First-principles data

r2SCAN+U run on potassium nickel phosphate [Pna2_1] finished: bulk modulus = 59 GPa
r2SCAN+U run on Sr3TiVO7 [I4mm] finished: bulk modulus = 149 GPa
r2SCAN+rVV10 run on Mg2CdZnS4 [Pmn21] finished: bulk modulus = 66 GPa
r²SCAN run on Sr2NiNbO6 [Fm-3m] finished: bulk modulus = 172 GPa
r²SCAN run on Fe2VGa [Fm-3m] finished: bulk modulus = 159 GPa
r2SCAN+rVV10 run on ordered In0.5Al0.5Bi [I-42d] finished: bulk modulus = 42 GPa
r²SCAN run on Y3ScO6 [R-3] finished: bulk modulus = 156 GPa
r2SCAN+rVV10 run on Cu3Ga3Te4Se2 [C2] finished: bulk modulus = 62 GPa
r2SCAN+rVV10 run on SrIn2I8 [C2/m] finished: bulk modulus = 8 GPa
r2SCAN+rVV10 run on LiCu2SbS4 [I-42m] finished: bulk modulus = 60 GPa
r²SCAN run on La3Co2Ga3 [C2/m] finished: bulk modulus = 66 GPa
r²SCAN run on Co [Im-3m] finished: bulk modulus = 209 GPa [expt.: Co (hexagonal, P63/mmc): bulk modulus = 190.1 GPa (single crystal, from elastic constants)]